Computed values

(001)-oriented monoclinic HfO2 with an aminated surface of 3.8 NH2 bridges and 3.8 OH bridges per nm², HfCl4 adsorbed on a full inhibitor layer of aniline (bound by aniline + NH2* → C6H6N* + NH3; 3.8 per nm²), less one molecule per cell,, cell footprint 1.06 nm² / transition-state theory on HSE06-D3(BJ)//r2SCAN+rVV10 (remark: not checked against measurements; the slab has a lower form; with estimated vibrations) / molecular desorption activation energy from the local Arrhenius slope at 250 °C: 2.25 eV / lg(k_des/s⁻¹), molecular desorption, T = 150 °C: -8.5 / lg(k_des/s⁻¹), molecular desorption, T = 250 °C: -3.4 / lg(k_des/s⁻¹), molecular desorption, T = 350 °C: 0.1